DFT results

r2SCAN meta-GGA gives a Ga atom (bonded to 4 O; to 5 O without the defect; 2.38 Å from the defect) at an O vacancy holding two H (charge +2; as one H on metal and a hydroxyl; the missing O was bonded to 2 Ga and 1 Zn; nearest metals Ga at 1.8 Å, Zn at 1.9 Å, Ga at 2.4 Å, In at 2.8 Å and Zn at 3.6 Å) in amorphous phase of InGaZnO4 (270 K/ps quench) (remark: not checked against measurements; a learned potential made the glass; includes a lasting rearrangement of the glass; without the cell's charged background, about 0.2 eV higher per unit of positive charge; with the core hole its sign may differ) a Ga 1s binding energy shift in the initial-state approximation, relative to the Ga mean in the pristine film of 0.09 eV and a change in the atom's initial-state Ga 1s binding energy on introducing the defect of 0.31 eV.